[DFT-r2SCAN] ZnAg₂Ca₃ [Cmmm, orthorhombic] (remark: doubtful: it includes the strain energy of another functional's geometry): formation energy from the elements = -0.25 eV/atom
[r2SCAN+D3(BJ)] BiSbTe₃ [R3m, rhombohedral], free-standing 2D crystal, number of layers: 1: formation energy from the elements = -0.13 eV/atom
[DFT-PBEsol] Ti₃Ta₅Si₈ [Cm, monoclinic]: formation energy from the elements = -0.64 eV/atom
[vdW-DF] ZnBa₂O₃ [C2/c, monoclinic]: formation energy from the elements = -2.56 eV/atom
[DFT-PBEsol] Y3Rh2ZnAu2 [Ama2]: formation energy from the elements = -0.75 eV/atom
[vdW-DF3-opt2] HfZnCuLiS₄ [P222, orthorhombic]: formation energy from the elements = -1.11 eV/atom
[DFT-PBEsol] Ti3Nb2Cr2 [C2/m]: formation energy from the elements = 0.07 eV/atom
[DFT-PBEsol] Hg₄Mg₃CaAs₄ [P1, triclinic]: formation energy from the elements = -0.31 eV/atom
[DFT-PBEsol] CrBr₂ [P4₂/mnm, tetragonal] (remark: doubtful: it relaxed to a cell whose proportions differ from the given one's by over 8%): formation energy from the elements = -0.70 eV/atom [experimental value: CrBr2 (monoclinic, C2/m): formation enthalpy -302.1 kJ/mol (298 K)]
[SevenNet-l3i5 (machine-learned potential)] Fe₉S₈ [Fm3̄m, cubic]: formation energy from the elements = -0.39 eV/atom
[BEEF-vdW] Cr₄W₃V [P4/mmm, tetragonal] (remark: doubtful: it includes the strain energy of another functional's geometry): formation energy from the elements = 0.00 eV/atom
[r2SCAN+D3(BJ)] Cs₂PoAt₆ [Fm3̄m, cubic] (remark: doubtful: it includes the strain energy of another functional's geometry): formation energy from the elements = -1.11 eV/atom
[r2SCAN+rVV10] Ni₂Hf₃Si₂Ge₂ [Cm, monoclinic]: formation energy from the elements = -0.70 eV/atom
[MACE-MPA-0 (machine-learned potential)] Hf2TaSn2Se10 [C2/m] (remark: doubtful: it includes the strain energy of another functional's geometry): formation energy from the elements = -0.81 eV/atom
[DFT-r2SCAN] BiSb2As5Te6 [Pm]: formation energy from the elements = 0.00 eV/atom
[DFT-HSE06] ordered In₀.₅Al₀.₅P₀.₂₅Sb₀.₇₅ [Cmm2, orthorhombic]: formation energy from the elements = -0.27 eV/atom
[DFT-PBEsol] orthorhombic perovskite MoSrO₃ [Imma, orthorhombic]: formation energy from the elements = -2.52 eV/atom [experimental value: MoSrO3 (Pm-3m): formation enthalpy -306 kcal/mol (298 K)]
[DFT-PBEsol] CuAgIn4Sb2Se4 [C222]: formation energy from the elements = -0.24 eV/atom
[mBEEF] ZnCu₆Ni [P4/mmm, tetragonal] (remark: doubtful: it includes the strain energy of another functional's geometry): formation energy from the elements = -0.02 eV/atom
[PET-OMat-S+D3(BJ) (machine-learned potential)] ordered BiSbSe₀.₅Te₂.₅ [P2/m, monoclinic]: formation energy from the elements = -0.21 eV/atom
[DFT-PBEsol] Sr3NiAg [C2/m]: formation energy from the elements = -0.09 eV/atom
[r2SCAN+D3(BJ)] CaSb₂F₁₂ [C2, monoclinic]: formation energy from the elements = -2.85 eV/atom
[PET-OMAD-S (machine-learned potential)] AuV₆ [R3̄, rhombohedral]: formation energy from the elements = -0.04 eV/atom
[MACE-MPA-0+D3(BJ) (machine-learned potential)] WMoSSe3 [P2/m], sheet, 1 layer: formation energy from the elements = -0.63 eV/atom